First-principles data

formula & symmetry & system & method & result \\
\hline
ordered Ga₀.₅In₀.₅P₀.₅As₀.₅ & Pmm2 & - & DFT-HSE06 & atomic volume 24.2 A^3/atom \\
TiCu₂Al₅ & I4/mmm & - & vdW-DF-cx & DOS within ~0.2 eV of EF 0.375 states/eV per atom \\
ordered Ge₁.₅Si₁.₅C₂ & Imm2 & strained +0.75% in shear between [010] and [100] & DFT-r2SCAN & 589 nm reflectivity 18.64 %; 589 nm refractive index 2.457; extinction coefficient at 589 nm 0.360; 193 nm refractive index 2.893; extinction coefficient at 193 nm 2.650 \\
PuRu₃B₂ & P6/mmm & - & DFT-r2SCAN & DOS within ~0.2 eV of EF 0.931 states/eV per atom; spin polarization ratio near the Fermi energy 59.18 %; largest local spin magnetic moment μ_spin 4.764 Bohr magnetons \\